Within r2SCAN meta-GGA, electron self-trapping in BaAgScS3 (Pnma) (remark: no self-trapped carrier was found) is found to have a trapping energy E_trap of 0.00 eV. Tm on Ac's site in Cs2Ac2ZrSe6 (C2/m) was studied in r²SCAN+rVV10 with HSE06 band edges (remark: 4f levels left out), where its (0/+1) defect level above the top of the valence band equals 0.51 eV and its (0/+1) defect level below the bottom of the conduction band equals 2.17 eV. a thulium orthotantalate(11-1) slab (P2/c) (terminated by O over 2 O, from the bulk band edges) was studied in r2SCAN meta-GGA (remark: 4f levels left out), where its electron affinity χ equals 3.05 eV. a bismuth scandium oxide(110) slab (C2/c) (terminated by half a plane of Sc over O) was studied in r2SCAN meta-GGA, where its surface energy equals 1.13 J/m^2. Within r2SCAN meta-GGA, a Fe5Ni3(110) slab (Cmmm) (terminated by half a plane of FeNi over Fe) is found to have a surface energy of 2.54 J/m^2. The yttrium–yttrium complex (Y_Ca–Y_Ca) in calcium difluoride (Fm-3m) was studied in HSE06 hybrid DFT (remark: the host may rearrange around Y_Ca–Y_Ca(0); the host may rearrange around Y_Ca–Y_Ca(-1)), where its (-1/0) defect level above the top of the valence band equals 8.70 eV and its (-1/0) defect level below the bottom of the conduction band equals 0.75 eV. a Nb8Ru(110) slab (I4/mmm) (terminated by 3 Nb over 3 Nb) was studied in r2SCAN meta-GGA, where its work function φ equals 4.67 eV. A pair of Sn_Zr and Zr_Sn antisite defects in ZrSnF6 (P2/c) (charge: 0) was studied in r²SCAN+rVV10, where its formation energy of a pair of neighbouring anti-site defects equals 2.24 eV. Within r2SCAN meta-GGA, a neutral oxygen vacancy (V_O) in wolframite indium orthotantalate (P2/c) (4g site at (0.29, 0.4, 0.06), under O-rich conditions) is found to have a defect formation energy (no ionic relaxation) of 5.94 eV and a change in net magnetic moment of 0.0 μB. A lithium-on-calcium substitution (Li_Ca) in wollastonite (monocalcium silicate) (P-1) (site multiplicity 2, Wyckoff letter i, coordinates 0.03, 0.25, 0.01) was studied in r²SCAN with HSE06 band edges (remark: further charges may be stable), where its zero-phonon line for electron capture in charge state 0 equals 4.64 eV, its reorganization energy for electron capture by the q = 0 defect equals 1.31 eV, its mean phonon energy Eph for capture of an electron by the 0 charge state equals 69 meV, its lower-bound estimate of the Huang–Rhys parameter S for electron trapping in charge state 0 equals 18.9, its classical ΔEb for nonradiative electron capture at charge 0 equals 2.12 eV and its luminescence band maximum for radiative capture of an electron by the defect with charge 0 equals 3.33 eV. an Er5NiPb3(10-11) slab (P6_3/mcm) (terminated by half a plane of Er2Ni over Pb) was studied in r2SCAN meta-GGA, where its isotropic surface stress f (tensile positive) equals 1.0 N/m. Within r²SCAN with HSE06 band edges, a palladium-on-barium antisite defect (Pd_Ba) in BaPd(PO4)2 (C2/m) (in equilibrium with the competing phases the host would decompose into) (remark: further charges may be stable) is found to have an E_f(q = 0, EF = E_VBM) of 1.82 eV. F on O's site in beta-TeO2 (Pbca) (site 8c at 0.21 0.08 0.67) was studied in DD-RSH-CAM, where its (-1/+1) defect level above the top of the valence band equals 3.21 eV and its (-1/+1) defect level below the bottom of the conduction band equals 0.83 eV. a Ba2Ca2Ni3C5(001) slab (C2/m) (terminated by Ba over C) was studied in r2SCAN meta-GGA, where its surface energy equals 0.57 J/m^2. Within r2SCAN meta-GGA, a BaBiBS4(100) slab (C2/m) (terminated by S over Bi, from the bulk band edges) is found to have an electron affinity χ of 3.20 eV. The nitrogen–carbon complex (N_O–C_O) in monoclinic hafnium dioxide was studied in HSE06 hybrid DFT (remark: C_O–N_O(+7) may not be converged; a level of C_O–N_O may be missing; shallow levels aren't counted), where its highest charge state in which the defect is stable equals 7 e.